Simulation summary

When the gas-phase reaction PEt3 + HF → PEt2F + C2H6 is calculated with ωB97M-V//PBE0-D3(BJ) (remark: not checked against measurements; the barrier from the reactants' complex may be much higher), the enthalpy of activation at 298 K (one step, relative to separated reactants) is 240.5 kJ/mol, the one-step Gibbs free energy barrier at 298 K and 1 bar relative to the separated reactants is 281 kJ/mol, the one-step Gibbs free energy barrier at 500 K and 1 bar relative to the separated reactants is 309 kJ/mol and the one-step Gibbs free energy barrier at 700 K and 1 bar relative to the separated reactants is 337 kJ/mol.

We ran r2SCAN molecular dynamics on the recoil ejection of SiF from the surface of Si(100)-(2×1):Cl surface (one Cl per dimer atom) after substitution of F for Cl at 3.4 sites/nm² (T = 0 K, supercell area 1.18 nm², one trajectory following a 8.091 eV outward normal recoil of the whole SiF species, with its Si atom 1.93 Å deeper than the topmost atom and 3 Si–Si bonds to the surface) and found that its maximum slab-atom displacement d_max as the SiF clears the surface is 1.12 angstrom.

When surface-bound SiBr2I2 on silicon-terminated Mo3Si(110) is calculated with detailed balance with unit sticking on r2SCAN+rVV10//rev-vdW-DF2 (remark: the same calculation in rev-vdW-DF2 missed its lab check on binding energies), the log10 of the rate constant for desorption in s⁻¹ at 200 °C is -5.5, the log10 of the rate constant for desorption in s⁻¹ at 300 °C is -1.5 and the log10 of the rate constant for desorption in s⁻¹ at 400 °C is 1.2.

When the gas-phase dissociative electron attachment e⁻ + RhCp(thf) → RhCp⁻ + THF (thf: tetrahydrofuran) is calculated with ωB97M-V//ωB97X-D3(BJ) (remark: not checked against measurements), the thermodynamic threshold energy at 0 K is 0.25 eV.

We ran B2GP-PLYP-D3(BJ)//ωB97X-D3(BJ) on the loss of Cl⁻ from CHFCl on gas-phase electron attachment to leave neutral CHF (remark: not checked against measurements) and found that its thermodynamic threshold energy at 0 K is -0.02 eV.

When interstitial Li in zinc-blende ZnSe (space group F-43m) is calculated with DD-RSH-CAM (remark: a lower state may be missing; this method missed its lab check), the maximum stable charge state, q_max is 1 e and the lowest stable net charge is 0.00 e.

We ran PBEsol (partly with r2SCAN force constants) + T-matrix and Boltzmann transport on a substitutional Ni impurity at the Si site (Ni(Si)) in 4H-SiC (4H phase, 1×10²⁰ defects/cm³ on Si h sites, -1 charge state, spin moment 3 μ_B each, excluding scattering by free carriers) (remark: the same calculation in r2SCAN missed its lab check on dopants that give free carriers; leaves out scattering by the defect's spin or reorientation; from a small supercell, whose images affect the defect strongly) and found that its mode-averaged phonon scattering rate at 2 THz due solely to defect-induced mass disorder is 0.11 ns⁻¹, its mode-averaged phonon scattering rate at 3 THz due solely to defect-induced mass disorder is 0.65 ns⁻¹, its mode-averaged phonon scattering rate at 4 THz due solely to defect-induced mass disorder is 2.8 ns⁻¹, its mode-averaged phonon scattering rate at 6 THz due solely to defect-induced mass disorder is 40 ns⁻¹, its mode-averaged phonon scattering rate at 8 THz due solely to defect-induced mass disorder is 90 ns⁻¹ and its mode-averaged phonon scattering rate at 12 THz due solely to defect-induced mass disorder is 43 ns⁻¹.

We ran LAK on r2SCAN geometries on an O atom (bonded to 3 In and 1 Ga; 3.76 Å from the defect) at an O vacancy holding one H (charge +1; as H on metal; the missing O was bonded to 2 In and 2 Zn; nearest metals Zn at 1.8 Å, Zn at 1.9 Å, In at 2.0 Å, In at 2.6 Å and In at 3.7 Å) in amorphous indium gallium zinc oxide with an atomic ratio of In:Ga:Zn = 4:2:3 (remark: such values missed their lab check; a learned potential made the glass) and found that its ¹⁷O quadrupole coupling C_Q (eQV_zz/h) is 2.25 MHz.